DFT results

Q: What does revM06 give for LiCd2GaSe4 (No. 82)?
A: The average volume per atom is 25.8 Å^3/atom.

Task: estimate the LDA result for UPd2Sn2 (No. 139).
Answer: average volume per atom 20.5 Å^3/atom

Task: estimate the GGA-PBEsol result for Rb2TeCl4Br2 (No. 139).
Answer: average volume per atom 31.2 Å^3/atom

Task: estimate the WC result for L12 PtNi3 (Pm-3m).
Answer: average volume per atom 11.7 Å^3/atom

Q: What does r²SCAN give for InGa4AlN6 (No. 143) ([0001] axis strained uniaxially by -1.5%)?
A: The average volume per atom is 11.8 Å^3/atom.

Q: What does r²SCAN give for RuGa2 (No. 70)?
A: The average volume per atom is 14.0 Å^3/atom.

Q: What does GGA-PBEsol give for Ir4Pt6Ni2CuAu3 (P1)?
A: The average volume per atom is 14.4 Å^3/atom.

Q: What does GGA-PBEsol give for Cs2NaTa3O9 (P-3m1)?
A: The average volume per atom is 13.3 Å^3/atom.